First-principles data

bare C54-TiSi2(001), Si atom (in CH3Cl2Si; bonded to C and 2 Cl, and to Si of the surface) of reacted SiMeCl3 (split into CH3Cl2Si (on Si and Ti) and Cl (on Ti)), coverage 0.64 per nm²; PBEsol ΔSCF on r2SCAN+rVV10 geometries (remark: not checked against measurements; the thin slab distorts; the surface is metastable, as it has a lower form; other products may be lower); core-level Si 2p3/2 binding-energy shift (relative to Si bonded to C and 3 Cl in gaseous SiMeCl3, after adding the adsorbate-free surface's work function) -3.52 eV